First-principles data

According to hybrid DFT (HSE06), Ba3Mn2HfO9 [No. 194] has a theoretical E_gap of 3.93 eV.
According to hybrid DFT (HSE06), Ba5Si2N6 [C2/m] has a theoretical E_gap of 1.96 eV.